First-principles data

r2SCAN+rVV10 run on a free-standing (001) film of 6 cation layers cut from monoclinic (P21/c) Hf0.5Zr0.5O2, Hf and Zr in alternate planes, 2×1 cell, bare, doped with 2 N for O and 1 O vacancy per 53 Å² cell, dopants in the second cation layer at the face with the lower vacuum level before doping (remark: not checked against measurements) finished: solution energy with NH₃ consumed and H₂O released = 3.251 eV per N, vacuum-level shift on doping at the face where the level was initially higher minus that at the face where it was initially lower = -0.15 eV